Calculated properties

crystal; symmetry; case; observed; functional; result
Hf2ZrMoN4; P2/m; -; -; PET-OMat-S (machine-learned potential); "G_VRH 118.8 GPa; Young's modulus (Voigt–Reuss–Hill average) 309.5 GPa; Voigt-Reuss-Hill Poisson ratio ν_VRH 0.303; longitudinal sound velocity v_l (polycrystalline) 6.205 km s⁻¹; polycrystalline transverse sound velocity 3.299 km s⁻¹; elastic-constant Debye temperature T_D 487.4 K"
FeAs₂ (iron diarsenide); Pnnm; -; -; PET-OMAD-S+D3(BJ) (machine-learned potential); "G_VRH 87.10 GPa; Young's modulus (Voigt–Reuss–Hill average) 220.2 GPa"
GaP; F-43m; on the lattice of InP; unstrained GaP (zincblende, F-43m): shear modulus 58 GPa (isotropic polycrystal average), Young's modulus 142.9 GPa (isotropic polycrystal average), Poisson's ratio 0.307; GFN1-xTB (tight binding); "G_VRH 28.06 GPa; Young's modulus (Voigt–Reuss–Hill average) 64.04 GPa; single-crystal elastic constant C11 62.75 GPa; single-crystal elastic constant C12 13.25 GPa; single-crystal elastic constant C44 30.51 GPa; Voigt-Reuss-Hill Poisson ratio ν_VRH 0.141"
Sn₂CGe; P4̄m2; -; -; PET-OMAD-S (machine-learned potential); "G_VRH 29.41 GPa; Young's modulus (Voigt–Reuss–Hill average) 78.35 GPa; single-crystal elastic constant C11 124.2 GPa; single-crystal elastic constant C12 48.48 GPa; single-crystal elastic constant C13 61.47 GPa; single-crystal elastic constant C33 107.9 GPa"
MnVSb₂; P3̄m1; -; -; PET-OMat-S (machine-learned potential); "G_VRH 33.16 GPa; Young's modulus (Voigt–Reuss–Hill average) 85.31 GPa; single-crystal elastic constant C11 98.07 GPa; single-crystal elastic constant C12 69.78 GPa; single-crystal elastic constant C13 41.83 GPa; single-crystal elastic constant C33 99.57 GPa"
CoZnSn8; C222; -; -; PET-OMat-S (machine-learned potential); "G_VRH 18.39 GPa; Young's modulus (Voigt–Reuss–Hill average) 48.94 GPa"
TaVRh₂; P4/mmm; -; -; PET-OMat-S (machine-learned potential); "G_VRH 88.94 GPa; Young's modulus (Voigt–Reuss–Hill average) 235.3 GPa; single-crystal elastic constant C11 365.2 GPa; single-crystal elastic constant C12 119.6 GPa; single-crystal elastic constant C13 172.9 GPa; single-crystal elastic constant C33 334.4 GPa"
In2Ga2Se3Te; P3m1; -; -; SevenNet-0+D3(BJ) (machine-learned potential); "G_VRH 10.95 GPa; Young's modulus (Voigt–Reuss–Hill average) 29.06 GPa; single-crystal elastic constant C11 59.31 GPa; single-crystal elastic constant C12 26.82 GPa; single-crystal elastic constant C13 13.44 GPa; single-crystal elastic constant C33 37.77 GPa"
Mg₃HgO₄; Cmmm; -; -; PBE+D3(BJ); "G_VRH 75.46 GPa; Young's modulus (Voigt–Reuss–Hill average) 193.0 GPa"
BaSb2; P6/mmm; -; -; PET-MAD-S 1.6 (machine-learned potential); "G_VRH 11.82 GPa; Young's modulus (Voigt–Reuss–Hill average) 31.88 GPa; single-crystal elastic constant C11 69.06 GPa; single-crystal elastic constant C12 52.31 GPa; single-crystal elastic constant C13 10.59 GPa; single-crystal elastic constant C33 51.02 GPa"
Mn₆FeNi; Pm3̄; -; -; PET-OMat-S (machine-learned potential); "G_VRH 93.33 GPa; Young's modulus (Voigt–Reuss–Hill average) 223.3 GPa; single-crystal elastic constant C11 300.2 GPa; single-crystal elastic constant C12 33.61 GPa; single-crystal elastic constant C44 73.27 GPa; Voigt-Reuss-Hill Poisson ratio ν_VRH 0.196"
MgCdZnO3; Cm; -; -; DFT (PBEsol); "G_VRH 32.26 GPa; Young's modulus (Voigt–Reuss–Hill average) 88.89 GPa"